First-principles data

With ωB97X-D3(BJ), we obtain for the transition state of the gas-phase ligand exchange TaI5 + SiH(CH3)3 → TaHI4 + SiI(CH3)3 (singlet path) a Si-I distance (forming bond) of 2.71 Å and a Si-I Mayer bond order (forming bond) of 0.64.
Calculations on the homogeneous gas-phase protolytic reaction between SiH2IN(CH3)2 and HI producing SiHI2N(CH3)2 and H2 with ωB97X-D3(BJ) yield a Si-I distance (new bond in the first product) of 2.41 Å, a Si-I Mayer bond order (new bond in the first product) of 1.16, a Hirshfeld charge on the Si in the first product of 0.29 e, a H-H distance (new bond in the second product) of 0.76 Å and a H-H Mayer bond order (new bond in the second product) of 1.00.
Calculations on the transition state of the gas-phase protolysis SiH2I2 + H2O2 → SiH2IOOH + HI (singlet path) with ωB97X-D3(BJ) yield a Si-I distance (breaking bond) of 3.01 Å, a Si-I Mayer bond order (breaking bond) of 0.46, a H-O distance (breaking bond) of 1.10 Å, a H-O Mayer bond order (breaking bond) of 0.60, a Si-O distance (forming bond) of 1.81 Å and a Si-O Mayer bond order (forming bond) of 0.81.
Calculations on the homogeneous gas-phase silylation step SiH2I2 + Si2Cl6 → SiH2ISiCl3 + SiCl3I with ωB97X-D3(BJ) yield a Si-I distance (reacting bond in the first reactant) of 2.41 Å, a Si-I Mayer bond order (reacting bond in the first reactant) of 1.18, a Hirshfeld charge on the Si in the first reactant of 0.24 e, a Si-Si distance (reacting bond in the second reactant) of 2.31 Å, a Si-Si Mayer bond order (reacting bond in the second reactant) of 0.90 and a Hirshfeld charge on the Si at the reaction site in the second reactant of 0.24 e.